DFT results

At the r2SCAN level, the (211) surface of cubic Ga16AsN15 (Im-3m) (remark: perhaps lowered by a distortion) shows an E_surf of 0.78 J/m2.